PBEsol ΔSCF on r²SCAN+rVV10 geometries predicts that a Co atom (bonded to 3 C and N, and to Si and Ni of the surface) of intact adsorbed Co(CO)3(NO) on bare Pnma-NiSi(010) (shortest cell edge along b) (adsorbate coverage of 0.89 per nm²) (remark: not checked against measurements; the thin slab distorts; the surface is metastable, as it has a lower form; partly dissociated, with a bond stretched by over 18%; a bond of the surface opens; less sure for a transition metal in a compound) has a Co 2p3/2 core-level shift relative to Co bonded to N and 3 C in gas-phase Co(CO)3(NO), with the work function of the adsorbate-free surface added of -3.24 eV.

r²SCAN + transition-state theory with a kT/h prefactor predicts that an N vacancy near the interface of Si3N4 on the polar faces of GaN (1.4 Å into the amorphous Si3N4 from interface 2, the N face, (000-1), of GaN against Si3N4, total charge +2, reaction: H in the N vacancy → the vacancy + H on a nearby anion) (remark: one path at one site in one model; not checked against measurements) has a log10(k_forward [s⁻¹]), ZPE included, at 125 °C of 1.8, a log10(k_forward [s⁻¹]), ZPE included, at 400 °C of 6.6, a zero-point-corrected log10 of the reverse reaction rate in s⁻¹ at 125 °C of -15.8 and a zero-point-corrected log10 of the reverse reaction rate in s⁻¹ at 400 °C of -3.9.

r²SCAN+rVV10 predicts that 4H-SiC(0001), with one H on each top Si atom, after adsorbing 1.0 HF per nm² (surface unit cell of 0.98 nm²) (remark: a rebuilt layer, which a real surface needn't reach; from a provisional projection; on the hexagonally stacked one of this polytype's two terraces) has an avg. ICOHP (Si–C back bonds, intact), before modification, surface Si binding 1 added F of -7.02 eV and an average Si-C back-bond ICOHP after surface modification (unbroken bonds, surface Si with 1 added F) of -7.45 eV.

scalar-relativistic MP2 gives an isolated Ga⁰–Au⁰ atom pair (lowest-lying state found, unrestricted orbitals) (remark: unlike r2SCAN's) a difference between the numbers of majority- and minority-spin electrons at 1.2 Å of 0.00.

RPBE + Boltzmann transport with electron-phonon scattering predicts that CrB-type NiHf (setting with a shortest and b longest) (remark: the same calculation in r2SCAN missed its lab check; the phonons aren't converged) has a phonon-limited electrical resistivity along a at 295 K of 27.6 uOhm cm, an electron-phonon resistivity at 295 K along [010] of 33.4 uOhm cm, a phonon-limited electrical resistivity along c at 295 K of 33.4 uOhm cm, a phonon-limited electrical resistivity at 295 K from the direction-averaged conductivity of 31.2 uOhm cm and an electron mean free path λ at 295 K, from the ρλ product and the phonon-limited resistivity of 4.35 nm.

transition-state theory on optB88-vdW//r²SCAN+rVV10 predicts that the reaction C6H4N3* + H* → benzotriazole at a full inhibitor layer of benzotriazole (bound by benzotriazole + NH2* → C6H4N3* + NH3; 3.4 per nm²) on amorphous Si3N4 with 4.3×10¹⁴ cm⁻² NH2 and 4.3×10¹⁴ cm⁻² NH (1.16 nm² surface unit cell) (remark: r2SCAN+rVV10 missed its lab check on layers' densities and losses; its edge-sharing tetrahedra may be unusually reactive; one patch of a glass that a learned potential made; the products lie above the transition state; the saddle may be that of another motion; the slab has a lower form) has a k_B T² d ln k_fwd/dT at 250 °C of 2.98 eV and a log10 of the forward rate coefficient in s⁻¹ at 250 °C of -15.1.

ωB97X-D3(BJ) gives gaseous SiMe3(NC4H8) (name: trimethyl(pyrrolidino)silane) a distance from central Si to ligand C of 1.870 angstrom, a d(Si–N) of 1.732 angstrom, a smallest C–Si–C bond angle of 109 °, a maximum C-Si-C angle of 111 °, a smallest ∠(C–Si–N) of 108 ° and a widest C–Si–N angle of 112 °.

collision-limit rate theory on ωB97M-V//ωB97X-D3(BJ) gives the gas-phase conversion of ZnCl2 to Zn(CH3O)Cl via protonolysis by CH3OH with release of HCl (remark: this method missed its lab check on rates; no saddle was found, and the real rate may be far lower) a log10 of an upper limit on the reaction probability per collision at 100 °C in the high-pressure limit of -13.0, a log10 of an upper limit on the reaction probability per collision at 200 °C in the high-pressure limit of -10.2, a log10 of an upper limit on the reaction probability per collision at 300 °C in the high-pressure limit of -8.4 and a log10 of an upper limit on the reaction probability per collision at 400 °C in the high-pressure limit of -7.2.

DD-RSH-CAM predicts that the Mg_As defect in monoclinic As2Se3 (Wyckoff position 4e, coordinated by 3 Se at 2.42 Å on average) (remark: a charge may not be stable; this method missed its lab check) has a trap level E_t − E_v (+/3+) of 0.20 eV and a trap depth E_c − E_t (+/3+) of 1.98 eV.

B2GP-PLYP-D3(BJ)//ωB97X-D3(BJ) gives gaseous Rh(N2)⁺ (triplet, cation of: (dinitrogen)rhodium) (remark: the singlet is spin-contaminated, so the true gap is probably about twice this) a ΔE_elec(singlet − triplet) of 0.44 eV.

DFT (LDA) predicts that P42/nmc tetragonal HfO2, Y on 6.25% of cation sites, compensating O vacancies on 1.56% of O sites (polar-phase (001) in-plane lattice, ε_∥ = -3%, this phase in its lowest-energy epitaxial orientation, single quasirandom Hf30Y2O63 supercell) (remark: not checked against measurements) has a shortest cell edge in the pseudocubic setting of 4.843 angstrom, an intermediate axis length of the pseudocubic unit cell of 5.038 angstrom and a longest pseudocubic lattice parameter of 5.133 angstrom.

rev-vdW-DF2//r²SCAN+rVV10 gives HI adsorbate on a bare silicon (100) substrate, p(2×2) buckled-dimer surface (coverage 0.85 per nm², reacted: split into I (on Si) and H (on Si), 1 I-H bond opened) (remark: the same calculation in r2SCAN+rVV10 missed its lab check; other products may be lower) an adsorption energy of the reacted state relative to the gas-phase molecule (negative if exothermic) of -2.78 eV.

r²SCAN-D4/SMD//B3LYP-D4 with no outer waters gives the formation of [TiF2(H2O)4]²⁺ from [TiF(H2O)5]³⁺ and F⁻ in aqueous solution with release of H2O (remark: the same calculation in ωB97M-V/SMD missed its lab check; the method's mean absolute error on like measurements is 8.8 log units) a log10 K_assoc at T = 25 °C of 36.8.

harmonic transition-state theory on rev-vdW-DF2 gives the reaction (MeCp)* → cyclo[C(CH2)CHCHCHCH]* + H* on Rh(111) (remark: this method missed its lab check on barriers) a log10 of the forward rate constant in s⁻¹ at 200 °C of 10.3, a log10 of the forward rate constant in s⁻¹ at 300 °C of 10.8, a log10 of the forward rate constant in s⁻¹ at 400 °C of 11.2 and a log10 of the reverse rate constant in s⁻¹ at 300 °C, per site at unit coverages of 6.6.

HSE06 on r²SCAN geometries predicts that an H atom (of a hydroxyl; nearest O at 0.964 and 2.29 Å; its O has Ga at 2.06 Å (which has 5 O), Zn at 2.14 Å (5 O), In at 2.17 Å (6 O)) at interstitial H (charge +1; as a hydroxyl; nearest metals Ga at 2.3 Å, In at 2.5 Å, Ga at 2.5 Å, Zn at 2.6 Å and Ga at 2.7 Å) in InGaZnO4 (amorphous, quench rate = 270 K/ps) (remark: such values missed their lab check, which had only other elements; a learned potential made the glass) has a ²H QCC (C_Q) of 0.309 MHz and an EFG asymmetry parameter η of 0.05.

scalar-relativistic r²SCAN gives an isolated He⁰–Al⁰ atom pair (lowest electronic state found, interaction energy divided by the bare nuclear Coulomb repulsion) (remark: not checked against measurements) a φ(r = 2 Å) of 0.00254, a φ(r = 2.2 Å) of 0.00171, a φ(r = 2.4 Å) of 0.00111, a φ(r = 2.6 Å) of 0.000696 and a φ(r = 2.8 Å) of 0.000429.

rev-vdW-DF2 predicts that the reaction Ni(iPr-amd)2* → Ni(CH3CH(CH2)NC(CH3)NCH(CH3)CH3)(iPr-amd)* + H* on Al/Ni-terminated NiAl(110) (iPr-amd: N,N'-diisopropylacetamidinate) has a breaking C-H bond distance at the TS of 1.60 angstrom, a ν‡ (magnitude of the imaginary frequency, fixed slab) of 983 cm-1, a q_Bader(ads) at the TS of -1.40 e and a zero-point energy correction to the forward activation energy of -0.16 eV.

HSE06 on r²SCAN geometries predicts that an O atom (bonded to 3 Ga at 1.85 to 1.93 Å) in amorphous Ga2O3 (defect-free, quenched sample 4) (remark: such values missed their lab check; a learned potential made the glass) has a ¹⁷O C_Q of 4.62 MHz.

transition-state theory on ωB97M-V//r²SCAN+rVV10 gives the reaction N-H* + SiMe3(NMe2) → N-SiMe3* + HNMe2 (SiMe3(NMe2) = (dimethylamino)trimethylsilane) on amorphous Si2N2O with 1.7 NH2, 3.4 OH and 3.4 NH per nm² (1.18 nm² cell, gas at 10 Pa) (remark: r2SCAN+rVV10 missed its lab check on sticking probabilities; its edge-sharing tetrahedra may be unusually reactive; one patch of a glass that a learned potential made; the slab has a lower form; with estimated vibrations) a lg(r_net / s⁻¹) per site, competing pathways excluded, T = 150 °C of -7.9, a lg(r_net / s⁻¹) per site, competing pathways excluded, T = 250 °C of -6.9, a lg(r_net / s⁻¹) per site, competing pathways excluded, T = 350 °C of -6.2 and a lg(r_net / s⁻¹) per site, competing pathways excluded, T = 450 °C of -5.7.

r²SCAN+rVV10 with PBEsol's Born charges and ε∞ gives rutile-phase TiO2 containing 1 Be in place of Ti and 2 F in place of O per 16 formula units (most stable of the configurations considered, sp. gr. P1, a ≤ b (ideal rutile axes), single domain at 0 K, cell fixed at its stress-free shape and volume) (remark: this method missed its lab check; the rutile cell is partly reconstructed; the rutile cell can't hold a distortion that may lower it; undoped rutile TiO2 comes out much too soft) a mean static relative permittivity of 124, an ε_s along a of 100, a b-axis static dielectric constant of 123 and a static ε_r along c of 148.

BEEF-vdW on rescaled rev-vdW-DF2 geometries predicts that outward diffusion of H at the Al/Rh-terminated RhAl(110) surface (1.3 H atoms/nm², from its most stable site 2.15 to 4.3 Å deep to that up to 2.15 Å deep) (remark: not checked against measurements) has an E_a (overall, without ZPE) of 0.20 eV.

optB86b-vdW gives a parallel bilayer of MoSi2N4 midway between AbBcBbA BcCaCcB and AbBcBbA CaAbAaC stacking (stacking written from the bottom layer up, anion sites capitalized) (remark: not checked against measurements; sensitive to the choice of valence shells) an energy relative to AbBcBbA BcCaCcB stacking of 11.58 meV per unit cell and a vdW gap d_vdW (atomic plane to atomic plane) of 3.069 angstrom.

ωB97M-V with measured sublimation enthalpies and rev-vdW-DF2's formation energy of the solid predicts that the reaction Ti(CH3)2Cp2(g) + 7/2 [Al(N(CH3)2)3]2(g) → Al3Ti(s) + 2 Al(N(CH3)2)2(CH3)(g) + 2 AlCp(g) + 17 CH3NCH2(g) + 17/2 H2(g) (remark: this method missed its lab check) has a ΔH_298K for the reaction of 32.19 eV.

transition-state theory on rev-vdW-DF2//r²SCAN+rVV10 (no better than guessing on published processes) gives the initial uptake of tetrakis(tert-butoxo)hafnium after the inhibitor butanethiol (100 Pa; a layer with a one-molecule gap in each cell wherever it stays) on bare Cu(111) versus amorphous Si3N4 with 4.3 NH2 and 4.3 NH per nm² (precursor at 10 Pa) (remark: this method missed its lab check on sticking probabilities; first steps on ideal surfaces, not a film's selectivity; one patch of a glass that a learned potential made; the slab has a lower form; this approach missed its lab check on selectivity; uptake on Cu(111) may be too high) a log10 of the uptake rate ratio of Cu(111) to Si3N4 at 150 °C of -27.9 and a log10 of the uptake rate ratio of Cu(111) to Si3N4 at 250 °C of -22.3.